Calculated properties

When Ga on As's site next to S on As's site in zinc-blende GaAs (F-43m) (charge +1, spin 1, about Cs symmetry, nucleus: As with 4 Ga at 2.45 to 2.47 Å, 4.02 Å from the atom with the most spin, mean of 2 alike) is calculated with DD-PBE0 on HSE06 geometries (remark: the ground state is unsure; the isotropic part lacks core polarization), the ⁷⁵As isotropic hyperfine coupling constant a_iso is 15.3 MHz and the axial component T of the As-75 hyperfine tensor (A∥ = a_iso + 2T) is 11.5 MHz.